| Formula | Case | Theory | Remark | Result |
|---|---|---|---|---|
| SnS-type PbSnSSe monolayer with Sn and Se on top and Pb and S on the bottom | structure relaxed starting from a polar configuration | r2SCAN+rVV10 | not checked against measurements | valence band maximum relative to the vacuum above, at 0.84 of the way from Γ to X -4.665 eV; E_C − E_vac,top at 0.84 of the Γ→Y path -3.295 eV |
| bilayer of GaSe-type GaInS2 (S-Ga-In-S from the bottom) on SnSe2 in AbC BaaB stacking | sites labeled bottom to top, uppercase for anions and lowercase for cations, strained to the same lattice parameter | HSE06 on r2SCAN+rVV10 geometries | not checked against measurements | valence band maximum at 0.22 of the way from Γ to M relative to the upper vacuum level -6.771 eV; layer 1 character of the valence-band maximum (bottom layer = 1) 100 %; layer 2 character of the valence-band maximum (bottom layer = 1) 0.00 %; conduction band edge at M with respect to the vacuum level above the slab -5.390 eV; share of the CBM partial charge density in layer 1 from the bottom 99 %; share of the CBM partial charge density in layer 2 from the bottom 1 % |